Simulation summary

ZnAl2GeO6 (P-3m1) | SevenNet-l3i5+D3(BJ) (machine-learned potential) | elastic constant C44 29.26 GPa | Poisson's ratio (Hill average) 0.268